First-principles data

Compound	Space group	System	Method	Ionization energy [eV]
rhombohedral zinc germanium nitride (ZnGeN2)	#160	(11-20) surface plane, 9.6 Å thick	DFT-r2SCAN	5.42